formula  method  remark  log10(kf/s⁻¹) at 200 °C  log10(kf/s⁻¹) at 300 °C  log10(kf/s⁻¹) at 400 °C  base-10 logarithm of the per-site reverse rate constant in s⁻¹ at 300 °C and unit coverages
the reaction Ir(CH2CHCHCH)(Cp)* → Ir(Cp)* + CH2CHCHCH* on Ir(100)  harmonic transition-state theory on rev-vdW-DF2  this method missed its lab check on barriers  9.0  9.7  10.2  2.3